formula	case	theory	remark	electromechanical coupling kt² [%]
wurtzite AlN co-doped with Ti on 2.08% of cation sites and C on 2.08% of anion sites	stress-free, Al47TiCN47 SQS supercell, one configuration	r²SCAN	the same calculation in r2SCAN+rVV10 missed its lab check	6.5
magnesium-doped wurtzite ZnO (33.3% of cation sites)	(0001)-oriented film at -2% biaxial strain, single Zn32Mg16O48 special quasirandom structure	DFT-LDA	not checked against measurements	7.0
wurtzite Al0.67Sc0.33N with Y on 16.7% of the cation sites	(0001) film at 0% biaxial strain, one quasi-random Al24Sc16Y8N48 cell	r²SCAN	the same calculation in r2SCAN+rVV10 missed its lab check	25.2
wurtzite GaN with Sc on 50% of the cation sites	(0001) film at -3% biaxial strain, one quasi-random Ga24Sc24N48 cell	r²SCAN	not checked against measurements	5.2